Calculated properties

With r2SCAN meta-GGA, we obtain for an In atom (bonded to 5 O; 3.96 Å from the defect) at interstitial H (charge -1; as H on metal; nearest metals In at 1.8 Å, In at 1.9 Å, In at 2.6 Å, Zn at 3.2 Å and In at 3.6 Å) in amorphous InGaZnO4 (cooled at 270 K/ps) (remark: not checked against measurements; a learned potential made the glass; usually not the lowest form at this charge; without the cell's charged background, about 0.2 eV higher per unit of positive charge; with the core hole its sign may differ) an initial-state In 1s binding-energy shift (relative to its element's mean in the defect-free film) of 0.62 eV and an initial-state In 1s binding-energy shift (relative to the same atom without the defect) of 0.08 eV.
With r2SCAN meta-GGA, we obtain for an In atom (bonded to 6 O; 3.70 Å from the defect) at an O vacancy holding one H (charge +1; as H on metal; the missing O was bonded to 4 In; nearest metals In at 1.8 Å, In at 2.6 Å, In at 2.6 Å, In at 3.6 Å and In at 3.6 Å) in amorphous In2O3 (remark: not checked against measurements; a learned potential made the glass; includes a lasting rearrangement of the glass; without the cell's charged background, about 0.2 eV higher per unit of positive charge; with the core hole its sign may differ) an initial-state In 1s binding-energy shift (relative to its element's mean in the defect-free film) of -0.07 eV and an initial-state In 1s binding-energy shift (relative to the same atom without the defect) of 0.30 eV.
Calculations on an In atom (bonded to 5 O; 2.54 Å from the defect) at interstitial H (charge +1; as a hydroxyl; nearest metals Zn at 2.5 Å, In at 2.5 Å, In at 2.6 Å, Ga at 2.7 Å and In at 3.1 Å) in amorphous oxide with a metal composition of In:Ga:Zn = 2:1:1 with r2SCAN meta-GGA (remark: not checked against measurements; a learned potential made the glass; without the cell's charged background, about 0.2 eV higher per unit of positive charge; with the core hole its sign may differ) yield an initial-state In 1s binding-energy shift (relative to its element's mean in the defect-free film) of -0.09 eV and an initial-state In 1s binding-energy shift (relative to the same atom without the defect) of 0.01 eV.
With r2SCAN meta-GGA, we obtain for an In atom (bonded to 6 O; 3.83 Å from the defect) at an O vacancy holding one H (charge -1; as H on metal; the missing O was bonded to 1 In, 1 Ga and 2 Zn; nearest metals In at 1.4 Å, In at 2.1 Å, In at 2.1 Å, Zn at 3.0 Å and Ga at 3.4 Å) in amorphous oxide with a metal composition of In:Ga:Zn = 4:2:3 (remark: not checked against measurements; a learned potential made the glass; metals trap two of the electrons, and in HSE06 such forms are almost never as stable as charge +1; without the cell's charged background, about 0.2 eV higher per unit of positive charge; with the core hole its sign may differ) an initial-state In 1s binding-energy shift (relative to its element's mean in the defect-free film) of -0.18 eV and an initial-state In 1s binding-energy shift (relative to the same atom without the defect) of -0.04 eV.